harmonic transition-state theory on rev-vdW-DF2 predicts that the conversion of surface-bound CH3CH2OH to surface-bound CH3CH2O and one H adatom on Ru(0001) with acac preadsorbed at an areal density of 2.5 nm⁻² (1.59 nm² cell, acac: acetylacetonate) (remark: this method missed its lab check on clean surfaces' barriers; an adsorbed state may be short-lived; the barrier may be too high, as the path starts above the reactants' lowest state) has a log10 of the backward rate constant in s⁻¹ (300 °C, per site at unit coverages) of 2.1.